DFT results

1. Cu3AmS3 in P-31m: r2SCAN meta-GGA zz component of the Cu electric-field-gradient tensor in its principal axis system 1.55 ×10²¹ V/m², Cu-site field-gradient asymmetry parameter 0.28, modulus of the copper nuclear quadrupole coupling e²Qq/h 8.26 MHz, Cu NQR frequency ν_NQR (highest line) 4.18 MHz, zz component of the S electric-field-gradient tensor in its principal axis system 1.16 ×10²¹ V/m², S-site field-gradient asymmetry parameter 0.12
2. CaYRhGe2 in C2/m: r2SCAN meta-GGA unscreened plasma frequency 2.29 eV, Fermi velocity vF (rms) 3.17 ×10⁵ m/s, electrical resistivity times electron MFP 32.1 ×10⁻¹⁶ Ω m², minimum plasma frequency 1.60 eV, Drude plasma energy (maximum over directions) 2.83 eV, ρλ along the most favorable axis 21.3 ×10⁻¹⁶ Ω m²